GW (G0W0@r2SCAN) predicts that quartz-type aluminium arsenate has a theoretical least direct gap of 8.08 eV, a quasiparticle weight at valence top of 0.80, a quasiparticle weight at conduction bottom of 0.86, a theoretical band gap with spin-orbit coupling of 8.01 eV and a theoretical least direct gap with spin-orbit coupling of 8.08 eV.
HSE06 hybrid DFT gives Pd6YNaO8 (space group Pm-3) a theoretical least direct gap of 0.47 eV, a theoretical band gap with spin-orbit coupling of 0.39 eV and a theoretical least direct gap with spin-orbit coupling of 0.39 eV.
GW (G0W0@r2SCAN) gives normal spinel ZFO a theoretical least direct gap of 2.38 eV, a theoretical band gap with spin-orbit coupling of 2.38 eV, a quasiparticle weight at valence top of 0.74 and a quasiparticle weight at conduction bottom of 0.65. Measurements on it find a smallest direct gap of 2.3 eV (spinel, optical) and an optical gap of 1.91 eV.
HSE06 hybrid DFT predicts that C12H11NO3 (space group P-1) has a theoretical least direct gap of 3.66 eV and a theoretical band gap with spin-orbit coupling of 3.66 eV.
HSE06 hybrid DFT predicts that WMo2Br12 (space group P-31m) has a theoretical least direct gap of 1.29 eV.
HSE06 hybrid DFT gives AlCoSm3S7 (space group P6_3) (remark: 4f levels left out) a theoretical least direct gap of 1.96 eV.
HSE06 hybrid DFT gives C6H6AgClO4 (space group Cmcm) a theoretical least direct gap of 4.47 eV and a theoretical band gap with spin-orbit coupling of 4.28 eV.
HSE06 hybrid DFT gives C28H30N4O2S2 (space group P-1) a theoretical least direct gap of 1.68 eV and a theoretical band gap with spin-orbit coupling of 1.46 eV.